{"compound": "Ba2F3Cl", "space_group": "R3m", "method": "r²SCAN", "CBM effective mass [m_0]": 0.52}
{"compound": "ordered Ge0.5Si0.5O2", "space_group": "C2", "system": "+0.75% isotropic strain within the (001) plane", "method": "PET-MAD-S 1.6 (machine-learned potential)", "elastic strain energy [meV/atom]": 0.376, "average in-plane stress (σ_xx + σ_yy)/2 (tensile > 0) [GPa]": 0.525}
{"compound": "Co2GeSi", "space_group": "P21/c", "method": "WC", "volume per atom [Å^3/atom]": 12.2}
{"compound": "ordered AlAs0.5Sb0.5", "space_group": "P3m1", "system": "(0001) plane strained biaxially by +2%, remaining dimensions unchanged", "method": "HSE06@PBE", "calculated energy band gap [eV]": 0.75}
{"compound": "Ti5C2N3", "space_group": "R-3m", "method": "GGA-PBEsol", "volume per atom [Å^3/atom]": 9.5}
{"compound": "ordered Ba0.5Ca0.5TiO3", "space_group": "Fm-3m", "system": "-0.75% isotropic strain within the (111) plane", "method": "optB88-vdW", "remark": "doubtful: the result may have an error that comes from the set-up or the analysis", "CBM effective mass [m_0]": 0.56}
{"compound": "GaSe", "system": "atomically thin sheet, uniaxial strain of +0.5% parallel to the shortest primitive vector", "method": "r²SCAN", "calculated energy band gap [eV]": 2.41}
{"compound": "lithium niobite (LiNbO2)", "method": "DFT-LDA", "remark": "without LO-TO splitting", "highest-frequency Γ mode without LO–TO splitting [cm^-1]": 721}